| Formula | Case | Functional | Remark | W 4f7/2 XPS peak position on a Fermi-referenced binding-energy scale calibrated with one measured line [eV] | W 4f7/2 binding energy shift relative to the substrate peak [eV] |
|---|---|---|---|---|---|
| bare W(110) | surface W atom (bonded to H and 10 W, and to C of the adsorbate; level with the adsorbate-free surface's top heavy atom; one of 2 alike) beside reacted EtI (split into C2H5 (on W) and I (on W)), coverage 0.88 per nm² | PBEsol ΔSCF on r2SCAN+rVV10 geometries | its lab check passed, but had no case like this; other products may be lower | 31.22 | -0.17 |